First-principles data

When CaPdGa2Si (I4mm) is calculated with DFT (PBEsol), the density is 5.721 g/cm³, the mean distance to the nearest neighbour is 2.572 Å, the lattice constant a is 4.081 Å, the lattice constant c is 10.95 Å and the mean distance from the Si site to its 5 nearest neighbours is 2.557 Å.
When Cd6S3Se2Te (P31m) is calculated with DFT (PBEsol), the bulk modulus is 53 GPa.
We ran PBEsol+DMFT on FeCo2PdN (P4/mmm) (+3.38% shear strain between [110] and [001]) and found that its largest lasting moment of a d shell in the paramagnet is 2.501 μB and its largest instantaneous moment of a d shell is 2.752 μB.
When Cd3ZnO4 (P-43m) (+0.5% biaxial strain in the (110) plane) is calculated with r2SCAN meta-GGA, the energy relative to the unstrained cell is 0.304 meV/atom and the mean in-plane stress, positive in tension is 0.653 GPa.